Computed values

Ge(111) with a single hydrogen atom chemisorbed on each first-layer germanium atom, etch step (*Ge)GeH2(OH) + H2O(g) → *GeH + GeH2(OH)2(g) (H2O breaking the last Ge-Ge back bond), A_cell = 1.25 nm² / r2SCAN+rVV10 (remark: so low a frequency is only rough) / TS imaginary frequency (lower bound) 117 cm⁻¹